DFT results

Compound	Space group	Method	Magnetic moment [μB/atom]
monoclinic Rh₂GeSi	P2₁/m	r2SCAN meta-GGA	0.00
tetragonal Mn₂Au₂Al intermetallic	I4/mmm	r2SCAN meta-GGA	0.00